Computed values

- L21 TiCo2Al: PBEsol+DMFT highest long-lived on-site d-electron moment in the paramagnetic (PM) phase 0.335 μ_B, maximum equal-time d-shell moment 1.582 μ_B
- tin monoxide (Pca21, orthorhombic), sheet, 2 monolayers: EV93 mh* (harmonic average over directions) 2.343 m_0
- NiZnGeO4 (Cmcm): DD-RSH-CAM (remark: not the ground state) calculated largest spacing between adjacent energy levels near the Fermi level 4.703 eV, calculated energy separation between the highest filled and lowest empty states 4.703 eV, maximum spin magnetic moment on a single atom 1.857 μ_B
- Ca4N2BrI(11-20) slab (R-3m, rhombohedral), thickness t = 5.6 Å: r2SCAN+rVV10+SOC (remark: doubtful: it includes the strain energy of another functional's geometry) surface energy per unit area 0.97 J/m^2
- wurtz-stannite Cu2CdSiS4, vanadium replacing cadmium, on 1 of 4 sublattice sites: DFT (r2SCAN) ΔE_sub 0.01 eV
- AgPdPb8 (C222, orthorhombic): LAK calculated energy band gap 0.00 eV
- TiMo4S8Se2, tungsten replacing molybdenum (W_Mo) (site 2 of 4) in a sheet, on 1 of 8 sublattice sites: DFT (r2SCAN) (remark: doubtful) CBM depth below vacuum 5.66 eV
- Nb6Mo5Mn (Immm): BEEF-vdW density of states within about 0.4 eV of the Fermi energy 0.706 states/eV per atom
- LaMnAl11 (P-1), Hg substituting for Al (next to 10 Al), 1 in 22: DFT (PBEsol) ΔE_sub 0.32 eV
- MnAl6Si2(10-10) slab (P-62m, hexagonal), thickness t = 17.7 Å: SevenNet-0 (machine-learned potential) surface energy per unit area 0.56 J/m^2
- ZrTi2V3C6 (C2/m, monoclinic), manganese replacing titanium (Mn_Ti), on 1 of 4 sublattice sites: hybrid DFT (HSE06) (remark: doubtful: it includes the strain energy of another functional's geometry) ΔE_sub 3.45 eV
- K2Cd3SnP4 (Cm): HISS calculated smallest valence-to-conduction band gap at the same k-point 0.377 eV, mh* (harmonic average over directions) 0.239 m_0
- Ba2SnBi2 (P4/mbm, tetragonal), neutral barium vacancy (V_Ba), supercell of 30 atoms: DFT (r2SCAN) density of states within about 0.4 eV of the Fermi energy 0.427 states/eV per atom
- Au5In(110) slab (P2/m, monoclinic), thickness t = 5.7 Å: DFT (r2SCAN) (remark: doubtful: the cells may differ in a second way, such as a distortion that only some of them made, so their differences needn't come from the stated change) work function Φ 4.82 eV
- chalcopyrite cadmium tin arsenide, iron replacing cadmium (Fe_Cd), on 1 of 8 sublattice sites: PET-OMat-S (machine-learned potential) ΔE_sub 1.13 eV
- GdCd2(11-20) slab (P6/mmm, hexagonal), thickness t = 7.4 Å: DFT (r2SCAN) density of states within about 0.2 eV of the Fermi energy 0.804 states/eV per atom, spin polarization near the Fermi level 17.07 %, maximum spin magnetic moment on a single atom 7.699 μ_B